PbS(110) on top of Lu₂O₃(110) by r2SCAN+rVV10 with HSE06 band edges => VBO (film relative to the substrate) 2.39 eV
Pnnm FeP2(010) on P3121 AlAsO4(01-12) by r2SCAN+rVV10 with HSE06 band edges => VBO (film relative to the substrate) 2.95 eV, CBO (film relative to the substrate) -1.67 eV
PbZrO₃(100) on top of Ag₂O(110) by r2SCAN+rVV10 with HSE06 band edges => VBO (film relative to the substrate) -0.53 eV, CBO (film relative to the substrate) 1.98 eV
GaAs(110) on top of BaSrTi₂O₆(100) [perovskite (110)] by r2SCAN+rVV10 with HSE06 band edges => VBO (film relative to the substrate) 3.03 eV, CBO (film relative to the substrate) 1.04 eV